DFT results

## (0001)-oriented Ru3Ta surface (space group P-6m2, No. 187), top layer Ta, then Ru and, on the other side, top layer Ru, then Ru and Ru
r²SCAN results
average surface energy: 2.90 J/m^2
average of the principal surface stresses (mean of both faces, tension positive): 3.1 N/m

## Cu13Ge3MoS16 (space group P-43n), (111) surface, ending in 10 S (out of 16 S) over Cu10Ge3 (out of Cu13Ge3) and Mo and, on the other side, ending in 3 Cu (out of Cu13Ge3) over 6 S (out of 16 S) and Mo
r²SCAN results
average surface energy: 0.75 J/m^2
average of the principal surface stresses (mean of both faces, tension positive): -0.1 N/m

## (0001)-oriented Co3ScB2 surface (space group P6/mmm, No. 191), top layer ScB2, then 3 Co and, on the other side, top layer 3 Co, then ScB2
r²SCAN results
average surface energy: 3.10 J/m^2
average of the principal surface stresses (mean of both faces, tension positive): 2.5 N/m

## (101)-oriented Ga2InAs3 surface (space group Cc, No. 9), top layer As, then InGa2As
r2SCAN+rVV10 results
average surface energy: 0.78 J/m^2
average of the principal surface stresses (mean of both faces, tension positive): 0.6 N/m

## BaMgInAl2 (space group Imm2), (013) surface, ending in half a plane of Mg over Al
r²SCAN results
average surface energy: 0.79 J/m^2
average of the principal surface stresses (mean of both faces, tension positive): 0.8 N/m

## (010)-oriented NiTi4C2 surface (space group Cmcm, No. 63), top layer 2 Ti, then Ti and, on the other side, top layer Ti, then Ni
r²SCAN results
average surface energy: 3.14 J/m^2
average of the principal surface stresses (mean of both faces, tension positive): 1.1 N/m

## (33-1)-oriented Mg3TeSe2 surface (space group Cc, No. 9), top layer Mg, then Mg2TeSe2 and, on the other side, top layer Mg2TeSe2, then Mg
r2SCAN+rVV10 results
average surface energy: 0.57 J/m^2
average of the principal surface stresses (mean of both faces, tension positive): 0.2 N/m

## GdTi6Sn4 (space group R-3m), (0001) surface, ending in 3 Ti over Sn and, on the other side, ending in GdSn2 over 3 Ti
r²SCAN results
average surface energy: 1.40 J/m^2
average of the principal surface stresses (mean of both faces, tension positive): 1.4 N/m

## (111)-oriented Heusler InPd2Lu surface, top layer In, then Pd and, on the other side, top layer Pd, then Lu
r²SCAN results
average surface energy: 1.46 J/m^2
average of the principal surface stresses (mean of both faces, tension positive): 0.8 N/m

## (110)-oriented PtMn3N antiperovskite surface, top layer 2 Mn, then MnPtN and, on the other side, top layer MnPtN, then 2 Mn
r²SCAN results
average surface energy: 1.85 J/m^2
average of the principal surface stresses (mean of both faces, tension positive): 1.2 N/m

## (001)-oriented Rh2EuP2 surface (space group I4/mmm, No. 139), top layer Eu, then P and, on the other side, top layer P, then 2 Rh
r²SCAN results
average surface energy: 0.97 J/m^2
average of the principal surface stresses (mean of both faces, tension positive): 1.8 N/m

## (210)-oriented Ir5Mg2SiB2 surface (space group P4/mbm, No. 127), top layer 2 Ir, then 2 B and, on the other side, top layer Mg, then Mg2Ir3Si
r²SCAN results
average surface energy: 2.34 J/m^2
average of the principal surface stresses (mean of both faces, tension positive): 1.3 N/m

## (10-10)-oriented NdPO4 surface (space group P6222, No. 180), top layer 2 O, then NdP and, on the other side, top layer 2 O, then 2 O and Nd2P2
r²SCAN results
average surface energy: 0.62 J/m^2
occupied surface-state level above the bulk VBM: 0.42 eV
depth of empty surface states below the conduction band minimum: 0.14 eV
average of the principal surface stresses (mean of both faces, tension positive): 1.2 N/m

## (100)-oriented Cr4As3 surface (space group Cm, No. 8), top layer As, then Cr and, on the other side, top layer As, then Cr and CrAs
r²SCAN results
average surface energy: 1.19 J/m^2
average of the principal surface stresses (mean of both faces, tension positive): 0.6 N/m

## (101)-oriented Al2Fe5Si surface (space group I4/mmm, No. 139), top layer Al, then Fe and Fe and, on the other side, top layer Fe, then Si
r²SCAN results
average surface energy: 2.17 J/m^2
average of the principal surface stresses (mean of both faces, tension positive): 1.3 N/m

## Mg4IrPdSi2 (space group P-6m2), (10-10) surface, ending in 2 Si over Mg2Ir and, on the other side, ending in Mg2Pd over Mg2Ir
r²SCAN results
average surface energy: 1.48 J/m^2
average of the principal surface stresses (mean of both faces, tension positive): 1.5 N/m